Calculated properties

CrMoC$_{2}$ [R$\bar{3}$m], +2% (0001) biaxial strain, out-of-plane dimension fixed | DFT (PBE) | average DOS within approximately ±0.2 eV of the Fermi level 0.505 states/eV per atom | mean Fermi speed 3.693 10⁵ m/s | spin polarisation of the electronic states near the Fermi level 23.31 % | maximum atom-resolved spin moment 1.954 Bohr magnetons | E$_{strain}$ 15.68 meV atom⁻¹ | avg. in-plane stress (+ = tension) 12.63 GPa
ZrMoC$_{2}$ [R$\bar{3}$m] | DFT (LDA) | average DOS within approximately ±0.2 eV of the Fermi level 0.316 states/eV per atom | mean Fermi speed 5.058 10⁵ m/s
Pt$_{6}$ZnSn [P4/mmm], -1.2% uniaxial strain parallel to [001] | DFT (PBEsol) | average DOS within approximately ±0.2 eV of the Fermi level 0.698 states/eV per atom | E$_{strain}$ 1.024 meV atom⁻¹ | uniaxial stress (tension positive) -1.709 GPa
CoNiCu$_{2}$ [Imm2], +3% uniaxial strain parallel to [001] | revTPSS | average DOS within approximately ±0.2 eV of the Fermi level 0.638 states/eV per atom | mean Fermi speed 3.764 10⁵ m/s | spin polarisation of the electronic states near the Fermi level -45.67 % | maximum atom-resolved spin moment 1.720 Bohr magnetons
Cu$_{3}$In [P$\bar{3}$m1], pressure: 2 GPa | PBE+SOC | average DOS within approximately ±0.2 eV of the Fermi level 0.294 states/eV per atom | mean Fermi speed 8.393 10⁵ m/s
Ga$_{5}$N$_{2}$P$_{2}$As [R3m] | DFT (PBE) | average DOS within approximately ±0.2 eV of the Fermi level 0.064 states/eV per atom
Pb$_{3}$HgVP$_{4}$ [P$\bar{4}$3m], pressure: 8 GPa | RPBE (remark: doubtful) | average DOS within approximately ±0.2 eV of the Fermi level 0.485 states/eV per atom
CdIn$_{2}$GeO$_{6}$ [P$\bar{6}$m2] | DFT (r2SCAN) | average DOS within approximately ±0.2 eV of the Fermi level 0.072 states/eV per atom